Q: What does ωB97X-D3(BJ) give for gaseous C2F5CN⁻ (doublet, much stretched, anion of: pentafluoropropionitrile)?
A: The minimum interatomic separation between C and F is 1.338 Å, the shortest C-C distance is 1.400 Å and the minimum interatomic separation between C and N is 1.162 Å.